{"compound": "tetragonal In3Mg", "space_group": "P4/mmm", "system": "Cmmm symmetry prior to relaxation", "method": "SevenNet-l3i5 (machine-learned potential)", "energy of formation [eV/atom]": -0.04}